We ran hybrid DFT (HSE06) on the lanthanum molybdenum oxide La6MoO12 [R-3, #148] and found that its theoretical band gap is 3.92 eV.
When BiSb3Te4S2 [Pm, #6] is calculated with MACE-MPA-0+D3(BJ) (machine-learned potential), the bulk modulus is 31 GPa.
We ran r2SCAN+rVV10 on TaZnGe2 [P4/mmm] and found that its volume is 16.3 Å³/atom.
When ZnSF [C2, #5] is calculated with DFT (r2SCAN), the mean electronic relative permittivity is 3.203 and the long-wavelength refractive index (mean over directions) is 1.790.
We ran hybrid DFT (HSE06) on IrSbP [P21/c] (+3% biaxial strain in the (001) plane, other dimensions held) and found that its theoretical smallest direct gap is 1.250 eV.
We ran hybrid DFT (HSE06) on Fr2RbBiH2F4 [I4/mmm, #139] and found that its highest zone-centre vibration of the computed cell is 1239 cm⁻¹.
We ran optB88-vdW on CaCd4Se4Te [Cm, #8] and found that its density of states within about 0.4 eV of the Fermi level is 0.294 states/eV per atom.
We ran r2SCAN+rVV10 on TaTiSn2C4 [P3m1] and found that its volume is 14.8 Å³/atom.
We ran DFT-LDA on Ti3CuN2 [P63/mmc] and found that its density of states within about 0.4 eV of the Fermi level is 0.631 states/eV per atom.
When LiAg4H5 [I4/m] is calculated with SevenNet-l3i5 (machine-learned potential), the lowest optical phonon at the zone centre (negative if imaginary) is -768.0 cm⁻¹.
We ran WC on HfZr2Ti3Al6 [C2/m] and found that its theoretical band gap is 0.00 eV.
We ran HSE12s on intermetallic Zr2WAu [Fm-3m, #225] and found that its density of states within about 0.2 eV of the Fermi level is 0.786 states/eV per atom, its mean Fermi velocity is 3.745 10⁵ m/s, its shear modulus (Hill average) is 58.52 GPa, its Young's modulus (Hill average) is 156.9 GPa, its elastic constant C11 is 227.8 GPa and its elastic constant C12 is 132.0 GPa.